Simulation summary

## Ti4NbC2N3 [R3m]
PBEsol results
mean density of states in a window of roughly ±0.4 eV centred on E_F: 0.371 states/eV per atom

## Si4Ge2CSn [P3m1]
LDA results
mean density of states in a window of roughly ±0.4 eV centred on E_F: 0.172 states/eV per atom

## TiMo2TaS8 [Pmm2], neutral V_S center (next to 2 Mo and 1 Ti), supercell of 24 atoms
LDA results
mean density of states in a window of roughly ±0.4 eV centred on E_F: 0.441 states/eV per atom

## Si2CGe [P3m1]
GFN1-xTB (tight binding) results
mean density of states in a window of roughly ±0.4 eV centred on E_F: 0.089 states/eV per atom

## HfAgGa2 [P4/mmm], Pt_Ag center, doped with 25% platinum
PBEsol results
mean density of states in a window of roughly ±0.4 eV centred on E_F: 0.400 states/eV per atom

## Ti3Mo3Al2C4 [P3m1]
AM05 results
mean density of states in a window of roughly ±0.4 eV centred on E_F: 0.416 states/eV per atom

## Ru [Fm-3m]
SCAN results
mean density of states in a window of roughly ±0.4 eV centred on E_F: 0.981 states/eV per atom

## SrCuO2 [Cmcm]
LDA results
mean density of states in a window of roughly ±0.4 eV centred on E_F: 0.184 states/eV per atom